First-principles data

## parallel bilayer of GaSe-type AlSe midway between AbbA BccB and AbbA CaaC stacking, stacking listed bottom to top, anions in uppercase
optB86b-vdW results
remark: not checked against measurements; sensitive to the choice of valence shells
energy relative to AbbA BccB stacking: 13.25 meV per unit cell
interlayer spacing between the facing atomic planes: 3.379 Å

## MgO [Fm-3m], Na on Mg's site next to Sc on Mg's site, charge 0, atom: Sc with 6 O at 2.08 to 2.13 Å, part of the defect
r2SCAN results
Bader charge of Sc (ground state): 2.02 e

## a free-standing (001) film of 8 cation layers cut from tetragonal (P42/nmc) HfO2, indexed on a 3.6 × 3.6 × 5.2 Å cell, with 2 × (O replaced by 2 F) on each face per 25 Å² cell
r2SCAN+rVV10 results
remark: not checked against measurements; it may have no barrier to the lower form; only metastable
surface energy (mean of both faces, relative to the crystal and free HF and H2O at 0 K): -0.82 J/m²
energy relative to the bulk monoclinic (P21/c) phase and free HF and H2O at 0 K: -35.6 meV per cation
energy change from the bare film (per O replaced by 2 F, taking up HF and giving off H2O, negative if favorable): -2.063 eV
energy above the lowest structure found for this film: 92 meV per cation
change in ionisation energy from the bare film (from the bulk band edge, mean of both faces): 0.43 eV

## one CO<sub>2</sub> molecule on free-standing monolayer h-BN with a 13-atom hole (the three rings about one B) whose 9 rim atoms each carry one H
r2SCAN+rVV10 results
remark: r2SCAN+rVV10 missed its lab check on the few such cases measured; only a gas that has settled in a well meets a barrier
energy relative to the free gas (at the transition state for passing through): -0.171 eV

## reaction HCl* → Cl* + H* on Al/Ir-terminated IrAl(110) precovered with 7.8 Cl per nm², A = 1.02 nm²
rev-vdW-DF2 results
remark: the barrier may be too high, as the path starts above the reactants' lowest state; the layer rearranges into a higher form than its reference, and a lower one may exist
Cl-H distance in the transition state (breaking bond): 1.53 Å
magnitude of the transition state's imaginary frequency (rigid slab): 440 cm-1
net Bader charge on the adsorbate in the transition state: -0.32 e
zero-point correction to the forward barrier: -0.07 eV

## gas-phase dissociation VO(OEt)3 → VO(OEt)2 + OEt
PBE0-D3(BJ)//ωB97X-D3(BJ) results
remark: not checked against measurements; a structure keeps a stray imaginary mode
bond dissociation energy at 0 K: 3.42 eV

## aqueous OH⁻ attack breaking the Si-O bond of Si(OSiH<sub>3</sub>)(OH)<sub>2</sub>-OH (SiO<sub>2</sub> cluster model), 3 additional explicit water molecules, 1 M etchant, associative mechanism
DLPNO-CCSD(T)/CBS//B3LYP-D4 plus ωB97M-V/SMD solvation results
remark: this method missed its lab check
Gibbs energy barrier at 25 °C (largest rise from the reactants or any minimum reached first): 56.7 kJ/mol
log10 of the Eyring rate per bond in s⁻¹ (25 °C, 1 mol/L of etchant): 2.9

## (101) surface of α-cristobalite SiO<sub>2</sub> with 4.9 Q³ silanols per nm², reaction O-AlEt2* + OH → O-AlEt(CH2CH2)* + H2O (hydrogen abstraction by a radical; following O-H* + AlEt3 → O-AlEt2* + C2H6; the grafted Al is bonded to one O and one OH of the surface), simulation cell of area 1.63 nm²
r2SCAN+rVV10 results
change in the cell's outward dipole (after the step, with any gaseous product gone, from the surface before the step): -0.08 e Å